First-principles data

Task: estimate the hybrid DFT (HSE06) result for TaPtSi (tantalum platinum silicide) [Pnma].
Answer: E_f -0.86 eV atom⁻¹

Q: What does DFT (r2SCAN) give for In8Ga4Sb5P7 [C2]?
A: The E_f is -0.28 eV atom⁻¹.